Simulation summary

| Compound | System | Method | Remark | ΔEB(Ga 1s, initial state) with respect to the pristine-film Ga average [eV] | Initial-state gallium 1s core-electron binding energy minus that of the same atom without the defect [eV] |
|---|---|---|---|---|---|
| amorphous InGaZnO4 (a-InGaZnO4) | Ga atom (bonded to 4 O; 3.90 Å from the defect) at an O vacancy holding one H (charge +1; as H on metal; the missing O was bonded to 1 In and 2 Zn; nearest metals Zn at 2.0 Å, In at 2.1 Å, Zn at 2.3 Å, Ga at 2.8 Å and Ga at 3.0 Å) | r²SCAN | not checked against measurements; a learned potential made the glass; without the cell's charged background, about 0.2 eV higher per unit of positive charge; with the core hole its sign may differ | 0.50 | 0.11 |